Computed values

With DFT (r2SCAN), we obtain for the (100) surface of LiMgCl2Br [No. 11] (12.5 Å thick film) an electron affinity of 2.02 eV.

Calculations on a two-dimensional structure of indium aluminum sulfide InAlS3 [No. 36] (1-layer slab) with r²SCAN+D3(BJ) yield an electron affinity of 4.42 eV.

Calculations on a two-dimensional structure of ZrGeSeTe3 [No. 36] (1-layer slab) with HISS+SOC yield an electron affinity of 3.65 eV.

Calculations on the (10-10) surface of Ga6SbAs5 [P31m] (18.2 Å film) with DFT-LDA yield an electron affinity of 4.37 eV.